First-principles data

rev-vdW-DF2 gives CH₃CHOH on Mo(110) with 2.7 preadsorbed CH₂CHCH₂ per nm² (1.12 nm² surface supercell) a O-H bond length within the adsorbate of 0.98 Å.
rev-vdW-DF2 gives MoO(OH)Br₂ adsorbed on tetragonal MoSi₂(110) with mixed Mo/Si termination a O-H bond length within the adsorbate of 0.97 Å.